Calculated properties

At the r2SCAN+D3(BJ) level, B2PAs [I-42d] (-4.5% uniaxial strain along [110], other dimensions held) shows a lowest ω_opt(Γ) (< 0 if imaginary) of 224.1 cm-1. At the r2SCAN meta-GGA level, SrGeBr6 [Fm-3m] shows a lowest ω_opt(Γ) (< 0 if imaginary) of -39.79 cm-1 and a birefringence (n_e − n_o) of 0.000. At the B3LYP+SOC level, chalcopyrite CdSiAs2 [#122] (+4.5% shear strain between [110] and [001]) shows a lowest ω_opt(Γ) (< 0 if imaginary) of 55.81 cm-1. According to r2SCAN+D3(BJ), HSbS2 [#12] (+2.4% biaxial strain in the (010) plane) has a lowest ω_opt(Γ) (< 0 if imaginary) of 10.66 cm-1. At the r2SCAN meta-GGA level, Zr2AgAuZn2 [P-6m2] (at 2.5 GPa) shows a lowest ω_opt(Γ) (< 0 if imaginary) of 85.22 cm-1. According to HSE06 hybrid DFT, ordered Sc0.5Ga0.5N [#10] (+2.4% biaxial strain in the (100) plane, other dimensions held) has a lowest ω_opt(Γ) (< 0 if imaginary) of -117.6 cm-1. At the DFT (PBEsol) level, ordered In0.5Al0.5Sb [#21] shows a lowest ω_opt(Γ) (< 0 if imaginary) of 16.41 cm-1. According to r2SCAN+D3(BJ)-ATM, Zn2AgCuRb2Se4 [#12] (-2.4% uniaxial strain along [100]) has a lowest ω_opt(Γ) (< 0 if imaginary) of 20.75 cm-1, an average electronic part of the relative permittivity of 5.154 and a mean long-wavelength refractive index of 2.270. At the DFT (PBEsol) level, SnCdCu2SSe3 [#8] shows a lowest ω_opt(Γ) (< 0 if imaginary) of 47.80 cm-1. At the r2SCAN meta-GGA level, MnCoCaGe2 [#119] (+1.5% biaxial strain in the (001) plane) shows a lowest ω_opt(Γ) (< 0 if imaginary) of -320.1 cm-1. At the DFT (PBEsol) level, TlAsSe2 [#160] shows a lowest ω_opt(Γ) (< 0 if imaginary) of 49.83 cm-1. At the r2SCAN meta-GGA level, RhBaPO6 [#149] shows a lowest ω_opt(Γ) (< 0 if imaginary) of 93.54 cm-1. According to r2SCAN meta-GGA, In2Al3AsP4 [R3m] has a lowest ω_opt(Γ) (< 0 if imaginary) of 44.72 cm-1. At the PET-OMat-S (machine-learned potential) level, ZnWTi2 [#225] shows a lowest ω_opt(Γ) (< 0 if imaginary) of 147.2 cm-1. According to PET-OMat-S (machine-learned potential), WCo3Al2 [P4/mmm] (-0.75% biaxial strain in the (001) plane) has a lowest ω_opt(Γ) (< 0 if imaginary) of 123.3 cm-1. At the DFT (PBEsol) level, In2NaI3 [#71] shows a lowest ω_opt(Γ) (< 0 if imaginary) of 17.00 cm-1, an average electronic part of the relative permittivity of 6.558 and a mean long-wavelength refractive index of 2.561.